We ran r2SCAN on Ca₄Nb₂O₉ (space group #14) and found that its electron effective mass is 1.60 mₑ. When 119Sn Mössbauer spectroscopy of Sc₆Sn₂BiTe₃ (space group #12) is calculated with r²SCAN+rVV10, the chemical isomer shift of tin relative to SnO₂ or CaSnO₃ is 1.90 mm/s, the electric quadrupole splitting at the tin nucleus is 0.05 mm/s, the electric field gradient (EFG) Vzz at tin nuclei is -0.58 ×10²¹ V/m² and the asymmetry parameter η of the Sn EFG tensor is 0.26.